orthorhombic cesium orthovanadate (Cs₃VO₄) in Imm2, #44, fixed Cs₃TaO₄ cell
functional: HLE17
calculated band gap E_g: 3.95 eV

triclinic tungsten trisulphide (WS₃) in P1̄, #2
functional: HSE12s
calculated band gap E_g: 0.00 eV

tetragonal Ag₆GeSO₈ in I4₁/amd, #141, -0.5% (001) biaxial strain
functional: MS-PBEl
calculated band gap E_g: 0.00 eV

GdCoPb5 in P4/mmm, +2% biaxial strain in the (001) plane
functional: HISS
calculated band gap E_g: 0.00 eV

monoclinic zirconium niobium tin sulfide (ZrNbSnS₆) in Cm, #8
functional: OFR2
calculated band gap E_g: 0.00 eV

tetragonal iron palladium platinum boride (Fe₄PdPtB₄) in P4/m, #83, ferromagnetic (001) planes stacked antiferromagnetically
functional: HSE06 hybrid DFT
calculated band gap E_g: 0.00 eV

NaAg2AlF6 in Fm-3m
functional: MS-B86bl
calculated band gap E_g: 2.58 eV

Hf3ZrPd4Ge4 in Cm, -1% uniaxial strain along [100]
functional: HSE06 hybrid DFT
calculated band gap E_g: 0.00 eV

orthorhombic cesium silver cadmium fluoride (CsAg₂CdF₅) in Immm, #71
functional: HLE17
calculated band gap E_g: 3.36 eV

monoclinic HgCdMg₂SeTe₃ in Pm, #6
functional: r2SCANh
calculated band gap E_g: 1.92 eV

MgCdCu3Al in P63mc
functional: HSE06 hybrid DFT
calculated band gap E_g: 0.00 eV

rhombohedral Ga₄AlNP₄ in R3m, #160, -3% (0001) biaxial strain
functional: HISS
calculated band gap E_g: 1.21 eV

orthorhombic tin lead silicide (Sn₂Pb₃Si₃) in Amm2, #38, -1.5% (001) biaxial strain
functional: AM05
calculated band gap E_g: 0.00 eV

triclinic C₆H₅FN₂ in P1̄, #2, pressurized to 4 GPa
functional: DFT-LDA
calculated band gap E_g: 3.34 eV

cubic ZnBa₂SeO₆ in Fm3̄m, #225
functional: HSEsol
calculated band gap E_g: 1.58 eV

cubic intermetallic Fe₂MnPd in Fm3̄m, #225, pressurized to 20 GPa
functional: vdW-DF-cx
calculated band gap E_g: 0.00 eV

Ni4CoCu3O8 in R-3m
functional: r2SCAN meta-GGA
calculated band gap E_g: 0.00 eV

rhombohedral cadmium mercury zinc sulfide (Cd₃HgZnS₅) in R3m, #160
functional: HSE06 hybrid DFT
calculated band gap E_g: 1.60 eV

Nb2NiAl3 in P63/mmc, +2.4% biaxial strain in the (10-10) plane
functional: DFT (PBEsol)
calculated band gap E_g: 0.00 eV

triclinic C₄H₆N₄O₃Se₂ in P1̄, #2
functional: DD-RSH-CAM
calculated band gap E_g: 6.19 eV

rhombohedral tin bismuth selenide (SnBiSe₃) in R3̄, #148, +0.8% (0001) biaxial strain
functional: rev-vdW-DF2
calculated band gap E_g: 0.00 eV

K2BaMnV2O8 in P-3m1, -2% biaxial strain in the (11-20) plane
functional: HSE06 hybrid DFT
calculated band gap E_g: 3.65 eV

rhombohedral SiCl₃ in R3̄, #148, pressurized to 1 GPa
functional: HSEsol
calculated band gap E_g: 6.16 eV

rhombohedral Pb₃MnS₂Te₂ in R3̄m, #166
functional: HSE06 hybrid DFT
calculated band gap E_g: 0.67 eV